VRhCoIr (Pmmm), +1.6% biaxial strain in the (001) plane by BLYP => N(E) within ~0.2 eV of E_F 0.692 states/eV per atom, ⟨v_F⟩ 3.943 10⁵ m/s
CuNCO (Cm), +3.6% uniaxial strain along [010], other dimensions held by r²SCANh => calculated minimum direct band gap 3.765 eV